First-principles data

At the SCAN level, Al₁₆As₄PN₁₁ (No. 121) (remark: doubtful: the moment doesn't fit the electron count, so bands are partly filled on this k-mesh) shows a largest spin moment on one atom of 0.103 μB.